Ga4PAs2Sb (Pmm2) by DFT (PBEsol) (remark: doubtful: the gap is so narrow that the bands may be inverted) -> average electron effective mass 0.03 m0
BiSbSeTe2, neutral Sb vacancy (V_Sb) in a sheet, 35 atoms per supercell by DFT (PBEsol) (remark: doubtful) -> total spin moment per cell 0.001 Bohr magnetons, largest local spin magnetic moment μ_spin 0.000 Bohr magnetons
MgCdZnTe3 (P63mc), Se substituting for Te (next to 1 Cd and 3 Mg), 1 in 18 by DFT (PBEsol) -> unit-cell parameter a 4.449 Å, cell length c 22.00 Å, average distance from the dopant site to its 4 nearest neighbors 2.599 Å, volume change per atom -1.262 %
alpha-quartz BeF2 (P3121), Li substituting for Be, 11.1% Li by WC -> total spin moment per cell 1 Bohr magnetons, largest local spin magnetic moment μ_spin 0.184 Bohr magnetons
MoSSe, Cl dopant on a Se site (Cl_Se) in a sheet, doped with 12.5% chlorine by DFT-LDA -> total spin moment per cell 0.968 Bohr magnetons, largest local spin magnetic moment μ_spin 0.593 Bohr magnetons
YHO2 (Pmn21) by r2SCAN meta-GGA -> theoretical Eg 5.38 eV
zincblende ZnSe, (110) facet, 12.0 Å thick layer by TPSS (remark: doubtful: it includes the strain energy of another functional's geometry) -> specific surface energy 0.30 J/m^2; vs measured: surface energy 0.6 J/m² ((110) face, fracture energy, fracture experiments)
TiW2 (P-3m1), (11-20) facet, 4.4 Å thick layer by DFT (PBE) (remark: doubtful: it includes the strain energy of another functional's geometry) -> specific surface energy 2.74 J/m^2